Computed values

Compound	Space group	System	Method	Result
pyrochlore V2Lu2O7	Fd-3m	under 3 GPa pressure	r2SCAN-L	calculated energy band gap 0.00 eV
RuV2	P-3m1	-	PBEsol	frequency of the lowest Γ-point optical mode (negative values denote imaginary frequencies) 204.9 cm-1; basal-plane resistivity due to electron-phonon scattering at room temperature 13.33 uOhm cm; c-axis resistivity due to electron-phonon scattering at room temperature 11.22 uOhm cm; electron-phonon interaction constant lambda 0.304; electron mean free path at room temperature 10.38 nm
Cs4GaI5	I4	-	PET-MAD-S 1.6 (machine-learned potential)	E_form -1.58 eV/atom
Ni3PdSi4	Amm2	(100) in-plane biaxial strain of -1%	r2SCAN+rVV10	atomic volume 11.9 Å³ per atom